Calculated properties

r2SCAN meta-GGA gives monoclinic LiInSi<sub>2</sub>O<sub>6</sub> (C2/c) a maximum acousto-optical figure of merit n⁶p²/(ρv³) for longitudinal sound waves of 0.39 10⁻¹⁵ s³/kg, a maximum Brillouin figure of merit n⁷p²/(ρv) of 24.1 10⁻⁹ m² s/kg, a pressure coefficient of the mean refractive index of 1.01 10⁻³ per GPa and a largest stress-optical coefficient of 4.92 per TPa.